Computed values

stishovite (SiO2) (pressure: 8 GPa) was studied in PBE+D3(BJ), where its enthalpy relative to the Ibam structure equals -510.7 meV/atom.